Calculated properties

Crystal	Symmetry	Case	Theory	Remark	Result
Ta7GeCo4	Imma	far pair	MACE-MPA-0 (machine-learned potential)	-	pair binding energy (negative = bound) 0.033 eV
FeIr2Pt	I-4m2, tetragonal	(100) surface, slab thickness = 7.6 Å	BLYP	doubtful: it includes the strain energy of another functional's geometry	surface formation energy 1.9 J m-2
ordered AlAs0.25Sb0.75	I-42m, tetragonal	neutral Al monovacancy (site 2 of 2), 32-atom host supercell, chemical potentials taken from the elemental phases	r2SCAN+SOC	doubtful: it includes the strain energy of another functional's geometry	defect formation enthalpy ΔH_f 3.1 eV
Y2BiTe	R-3m, rhombohedral	(11-20) surface, slab thickness = 4.4 Å	HSE	doubtful: it includes the strain energy of another functional's geometry	surface formation energy 0.8 J m-2
Si4C3Ge	Pmn21	(100) surface, 8.0 Å film	DFT-LDA	-	E_vac − E_CBM 4.8 eV
Zn3SSeTe	Imm2, orthorhombic	(100) surface, slab thickness = 4.0 Å	GGA-PBEsol	-	E_vac − E_CBM 3.3 eV
ordered Mg0.25Cd0.75S0.75Se0.25	Cm, monoclinic	-	MS1	-	m_e* 0.18 m_e
VW2	I4/mmm	Sn substituting for V, 1 in 9	r²SCAN	-	unit cell dimension a 3.128 Å; c-axis length 9.345 Å; doped-site bond distance d_avg, averaged over the 8 nearest neighbours 2.767 Å; change in average atomic volume 2.155 %
LiH3N3C3O3Cl	R3m, rhombohedral	neutral H monovacancy, 28-atom host supercell, chemical potentials taken from the elemental phases	HSE	-	defect formation enthalpy ΔH_f 3.1 eV
MgNb4O10	P1, triclinic	-	r²SCAN	-	theoretical maximum bandgap in the neighbourhood of the Fermi energy 2.358 eV; theoretical energy gap between occupied and unoccupied states 0.557 eV
Pb3Ga3Ge2SbO14	P321, trigonal	neutral Sb-on-Ga antisite defect, cell size N_atoms = 46	r²SCAN	-	theoretical maximum bandgap in the neighbourhood of the Fermi energy 3.050 eV; theoretical energy gap between occupied and unoccupied states 3.050 eV
CaRhBi	Pnma, orthorhombic	(001) surface, slab thickness = 15.9 Å	HSE	-	theoretical electronic band gap 0.0 eV
LaTiAlGe2	I-4m2, tetragonal	(100) surface, slab thickness = 4.1 Å	HSE	-	theoretical smallest direct gap 0.435 eV
Al2GaS3	C2/m, monoclinic	-	HSE06+D3(BJ)	doubtful: it includes the strain energy of another functional's geometry	ΔE_mix vs. C2/m GaS and C2/m AlS -3.296 meV/atom
Ba3YSb3	C2/c, monoclinic	Sr dopant on a Ba site (4-fold site), substituted fraction x = 1/12	GGA-PBEsol	-	theoretical maximum bandgap in the neighbourhood of the Fermi energy 0.212 eV; theoretical energy gap between occupied and unoccupied states 0.212 eV
InSiS3	C2/m, monoclinic	freestanding sheet, 1 monolayer	r2SCAN+D3(BJ)	-	harmonic mean of the directional hole effective masses 0.845 m_e
Ti3Ni2AgAl15	Cm, monoclinic	-	r2SCAN+rVV10	-	electronic density of states near the Fermi level (within about 0.4 eV) 0.469 states/eV per atom; ΔE_mix vs. R3m TiNiAl5 and R3m TiAgAl5 11.43 meV/atom
BiAsSe3	R3m	sheet, 2 layers	r2SCAN+rVV10	-	ionization energy 5.7 eV
Sr2Cu	C2/m, monoclinic	(010) surface, slab thickness = 8.6 Å	r2SCAN+D3(BJ)-ATM	-	WF 2.7 eV
Ra2LuSbO6	Fm-3m, cubic	neutral O monovacancy, cell size N_atoms = 30	HSE	-	theoretical maximum bandgap in the neighbourhood of the Fermi energy 2.630 eV; theoretical energy gap between occupied and unoccupied states 2.630 eV
In5Al	Cmmm, orthorhombic	neutral In monovacancy (site 3 of 3), in the indium-rich limit, using a cell of 36 atoms	r²SCAN	doubtful: the cells may differ in a second way, such as a distortion that only some of them made, so their differences needn't come from the stated change	defect formation enthalpy ΔH_f -0.3 eV
Ca3TaNb3N8	R-3m, rhombohedral	-	r2SCAN+SOC	doubtful: it includes the strain energy of another functional's geometry	enthalpy of formation -1.3 eV per atom
lanthanum cobalt oxyphosphide	P4/nmm, tetragonal	(100) surface, slab thickness = 7.8 Å	GGA-PBEsol	-	average nearest-neighbour interatomic distance 2.193 Å; slab thickness between the outermost nuclei 6.132 Å; closest atom–atom distance 2.090 Å
La2Cu3Ga6	P-62m, hexagonal	(10-10) surface, slab thickness = 19.7 Å	r²SCAN	-	electronic density of states near the Fermi level (within about 0.2 eV) 0.563 states/eV per atom